First-principles data

We ran rev-vdW-DF2 on Ni(EtCp) adsorbed on Ni/Si-terminated NiSi(010) (axes b < a < c) and found that its minimum bond length from adsorbed-species nickel to surface silicon is 2.21 Å, its nearest-neighbor distance from adsorbate Ni to surface Ni is 2.52 Å, its minimum bond length from adsorbed-species carbon to surface nickel is 2.14 Å, its minimum bond length from adsorbed-species carbon to surface silicon is 1.94 Å, its r_max(C–C), adsorbate-internal bonds is 1.53 Å and its longest intra-adsorbate Ni-C bond length is 2.17 Å.